First-principles data

r2SCAN on HSE06 geometries gives the complex formed by S at the As position and a vacancy on the Ga sublattice in zinc blende gallium(III) arsenide (space group No. 216) (charge 0, spin 1, about Cs symmetry, nucleus: As with 4 Ga at 2.45 to 2.48 Å, 4.09 Å from the atom with the most spin, mean of 2 alike) (remark: the ground state is unsure; the isotropic part lacks core polarization; in a test radical the isotropic part was over 25% off the all-electron value) an A_iso(⁷⁵As) of 11.0 MHz and an axial component T of the As-75 hyperfine tensor (A∥ = a_iso + 2T) of 9.17 MHz.